Computed values

Formula, Space group, Method, Remark, Energy of formation [eV/atom]
orthorhombic FeNiB2, Pmc2_1, PBEsol, -, -0.4
trigonal ordered In0.5Ga0.5Se, P-3m1, r2SCAN+rVV10, doubtful: it includes the strain energy of another functional's geometry, -0.6
tetragonal LuBa2Cu3O6, P4/mmm, SevenNet-0 (machine-learned potential), -, -1.9
YScN2, P4/mmm, LDA, doubtful: it includes the strain energy of another functional's geometry, -2.1